Calculated properties

B7P2As3Sb2 [R3m, No. 160] (under biaxial strain of +3.6% in the (11-20) plane) was studied in HSE06, where its calculated Eg^dir equals 1.680 eV, its ΔE vs. the undeformed cell equals 38.26 meV per atom and its half-trace of the in-plane stress tensor (compression negative) equals 11.24 GPa.
MoRu2IrAl2 [I4mm, No. 107] was studied in HSE06, where its calculated bandgap energy equals 0.0 eV.
V4W [R-3m, No. 166] (P = 12 GPa) was studied in HSE06, where its density of states within about 0.2 eV of the Fermi energy equals 1.036 states/eV per atom.
Within PBEsol+U, BaB2TiO6 [R-3, No. 148] (at the lattice parameters of BaB2HfO6) is found to have a calculated bandgap energy of 2.4 eV.
Within mBEEF, TaFeNiAl [F-43m] is found to have a density of states within about 0.2 eV of the Fermi energy of 0.232 states/eV per atom, a mean carrier speed at the Fermi energy of 2.979 10⁵ m/s, an electron spin polarization in an energy window around EF of 68.60 % and a maximum spin magnetic moment on a single atom of 1.389 μ_B.
Within r2SCAN, Be3HgZn2Te6 [P3m1, No. 156] (remark: without LO-TO splitting) is found to have a highest Γ-point phonon frequency of 481 cm-1.
Mo3Si4Ge2 [C2] was studied in r2SCAN, where its ΔHf equals -0.3 eV/atom.
ordered MgTe0.5S0.5 [Cm, No. 8] was studied in HSE06, where its calculated bandgap energy equals 2.8 eV.
Within HSE06, Sc3Ga [Pm-3m, No. 221] is found to have a ΔHf of -0.3 eV/atom.
Within r²SCAN+rVV10, ordered MoGe0.5Si1.5 [C2, No. 5] is found to have a density of states within about 0.2 eV of the Fermi energy of 0.209 states/eV per atom.
Within revTPSS, TaPtS3Se [P3m1, No. 156] is found to have a calculated bandgap energy of 0.0 eV.
Ca2CdO3 [Immm, No. 71] was studied in PBEsol, where its lowest zone-centre optic mode frequency (negative when imaginary) equals 119.3 cm-1, its one-third of the trace of the high-frequency dielectric tensor equals 4.520, its mean phonon thermal conductivity κph at a temperature of 300 K equals 9.617 W m⁻¹ K⁻¹, its average lattice thermal conductivity of the isotopically pure crystal at 300 K equals 9.720 W m⁻¹ K⁻¹ and its polarization-averaged long-wavelength refractive index equals 2.126.
Li4HF3 [Pm-3m] was studied in HSE06, where its calculated Eg^dir equals 8.623 eV.
La2LiZnSi2 [P-6m2] (on the lattice of La2CuZnSi2) was studied in r2SCAN, where its phonon-limited in-plane resistivity ρab at 300 K equals 115.9 micro-ohm cm, its phonon-limited electrical resistivity ρc at 300 K equals 264.4 micro-ohm cm, its EPC constant λ equals 0.833 and its electron MFP at 300 K equals 1.889 nm.
GaAlB2N4 [Pm, No. 6] was studied in LAK, where its harmonic average of the effective mass of holes over crystal directions equals 0.763 m₀.
Within HSE06, Na2PbGeSe4 [Cm, No. 8] ((010) plane strained biaxially by +2.25%, remaining dimensions unchanged) is found to have a calculated bandgap energy of 2.2 eV.